Crystal, Space group, Method, Atomic volume [Å3/atom]
AuCaZn₅, Pnma, r2SCAN meta-GGA, 16.4
C₉H₁₀BF₃N₃P, P2₁, r2SCAN+rVV10, 10.1
Br₆RbTiV, C2/c, r2SCAN+U+rVV10, 33.2
AsAu₃S₃, R3c, r2SCAN meta-GGA, 22.2
FeRh₆Ti, P4/mmm, r2SCAN meta-GGA, 13.7
AlFe₂GaIr₂Ti₂, P4̄m2, r2SCAN meta-GGA, 13.2
ScNbB3, Cmcm, r2SCAN meta-GGA, 10.5
Ba₃Ce₂O₆, C2/m, r2SCAN+U, 20.3
ordered W₀.₅Mo₀.₅Ni₂, Pmmm, r2SCAN meta-GGA, 12.1
Rh₂ScZr, P4/mmm, r2SCAN meta-GGA, 17.2
As₂Cl₉KRb₂, P321, r2SCAN+rVV10, 27.4
Ca2AuP, Amm2, r2SCAN meta-GGA, 23.6
BiFeO₆RaSr, F4̄3m, r2SCAN+U, 14.0
Cr₅V, Cmmm, r2SCAN meta-GGA, 12.9
ScZrNi4Ga2, P-6m2, r2SCAN meta-GGA, 14.3
HfTe₆Tl₂U₂, C2/m, r2SCAN+rVV10, 36.0
MgPdAg, P63/mmc, r2SCAN meta-GGA, 16.4
Dy3Sc2S7, C2/m, r2SCAN meta-GGA, 21.1
Ag₄Ge₂Sc₃, P6̄2m, r2SCAN meta-GGA, 18.8
Cl₅Cs₂MoS, I4mm, r2SCAN+U+rVV10, 29.2
Ga₃NbTi₄, I4/mmm, r2SCAN meta-GGA, 15.9
Sc2RuPtGa4, Amm2, r2SCAN meta-GGA, 16.8
CaCuGa6, P4/mmm, r2SCAN meta-GGA, 18.3
Li₄O₆RhSn, C2, r2SCAN meta-GGA, 9.5